Calculations on ZnC4H2O4 in C2/c with DFT-LDA yield a theoretical largest eigenvalue gap in the neighborhood of the Fermi level of 3.220 eV and a theoretical E_gap (HOMO-LUMO) of 3.220 eV.